Computed values

PET-OMat-S (machine-learned potential) run on orthorhombic Co1 Cu1 Nb1 (Imma) finished: ΔHf = 0.0 eV atom⁻¹